Crystal  Symmetry  Theory  Width of the hyperbolic range of photon energy [eV]  Chroma C*  Lightness L*  Redness a*  Yellowness b*  Least plasma energy over polarisations [eV]
Ti2SbP  P63/mmc  r²SCAN  0.00  7  72  4  -6  2.31
Al6 Cu6 Tb1  Immm, #71  r²SCAN  0.00  2  80  -1  2  4.91
TbPt2Cu3  P6/mmm  r²SCAN  0.00  7  81.6  0.00  7  3.99
Nb3 Pd1  Pm-3n, #223  r²SCAN  0.00  2  85.5  -1  -1  3.01
Mo1 Sc2  P4/nmm, #129  r2SCAN+rVV10  0.00  2  76  0.00  2  1.93
Ti2CS  P63/mmc  r²SCAN  0.00  12  73  2  12  2.44
As6 Ir7 Mg4  Im-3m, #229  r²SCAN  0.00  8  75  -1  8  2.78
Cu1 O1 Y3  Cmcm, #63  r²SCAN  0.00  16  77.4  -1  16  1.71
A15 V<sub>3</sub>As  -  r²SCAN  0.00  2  83  1  1  2.40
ZrMoAl  Amm2  r²SCAN  0.00  2  81  2  2  2.18
Rh4 Ru5  I4/mmm, #139  r2SCAN+rVV10  0.00  1  91  -1  1  6.16
Pt3 Rh13  Amm2, #38  r²SCAN  0.00  3  92  0.00  3  7.11
Bi5 In5 Sn2  C2/m, #12  r2SCAN+rVV10  0.00  1  91  1  1  5.46
Ge2 Pd13  P-1, #2  r2SCAN+rVV10  0.00  5  83  1  5  3.59
CrB-type HfAl  Cmcm  r²SCAN  0.00  2  75  0.00  2  3.56
Ga1 Ge3 Sr3  C2/m, #12  r²SCAN  0.00  1  73  0.00  -1  1.10